Calculations on a (110)-oriented BaSr4Ca8 surface (C2/m, monoclinic) (10.3 Å thin film) with HSE12 yield an electronic density of states near the Fermi level (within about 0.2 eV) of 0.949 states/eV per atom.

Calculations on RhNi4 (I4/m) with HSE06 hybrid DFT yield an electronic density of states near the Fermi level (within about 0.2 eV) of 0.372 states/eV per atom, a DOS spin polarization near E_F of -36.56 % and a maximum site-projected spin moment of 0.962 μ_B.

With vdW-DF-cx, we obtain for Co4Cu (I4/mmm, tetragonal) an electronic density of states near the Fermi level (within about 0.4 eV) of 1.162 states/eV per atom, a DOS spin polarization near E_F of -63.90 % and a maximum site-projected spin moment of 1.592 μ_B.

With r2SCAN+D3(BJ)-ATM, we obtain for a rubidium-on-potassium substitution in K$_{2}$HfTaO$_{6}$ (Fm$\bar{3}$m, No. 225) (1 of 8 replaced) an electronic density of states near the Fermi level (within about 0.4 eV) of 0.495 states/eV per atom.

With DFT (PBEsol), we obtain for the (110) surface of AgAlTe2 (Pmn21) (7.9 Å film) (remark: doubtful: this method may have relaxed the cell to another structure than the given one) a valence band maximum below the vacuum level of 5.43 eV.

With PBEsol+D3(BJ), we obtain for RbBaBr3 (Pmmn, orthorhombic) a Θ_D (elastic) of 132.7 K.

Calculations on a (11-20)-oriented NbTi2SiC4 surface (P3m1, trigonal) (8.1 Å thin film) with WC yield an electronic density of states near the Fermi level (within about 0.2 eV) of 0.366 states/eV per atom.

Calculations on substitutional Mg on the Zn site (Mg_Zn) in Ba4ZnIn2 (I4/mmm, tetragonal) (1 out of 4) with HSEsol yield an electronic density of states near the Fermi level (within about 0.4 eV) of 0.771 states/eV per atom.

With DFT (PBEsol), we obtain for the (110) surface of RuRh2Pt (P4mm) (3.8 Å film) an electronic density of states near the Fermi level (within about 0.2 eV) of 1.909 states/eV per atom.

With r2SCAN+rVV10, we obtain for S substituting for F in a sheet of AcFBrI (1 in 9) (remark: doubtful) a CBM depth below vacuum of 5.78 eV.

Calculations on Ca3PdGa3Ge2 (P31m, trigonal) with SOGGA yield an electronic density of states near the Fermi level (within about 0.4 eV) of 0.344 states/eV per atom.

With HSE06 hybrid DFT, we obtain for a (010)-oriented W4B3 surface (C2/m, monoclinic) (7.7 Å thin film) a workfunction of 4.68 eV.